Calculated properties

Formula; Symmetry; Case; Theory; Result
NiVO4; P2/c; at 1.5 GPa; PET-OMat-S (machine-learned potential); average volume per atom 10.1 Å^3/atom
Zr4Ni4LiAg; P4/mbm; -; PET-OMat-S (machine-learned potential); "aggregate shear-wave velocity VS 2.406 km/s; θD from elastic constants 314.6 K"
ordered Mg₀.₂Cd₀.₄Zn₀.₄O; Cc; -; PBEsol; energy difference ΔE with respect to the Imm2 ordered configuration 4.050 meV atom⁻¹
Pb₃SnSe₄; R3̄m; -; PET-OMAD-S (machine-learned potential); ΔEf -0.51 eV/atom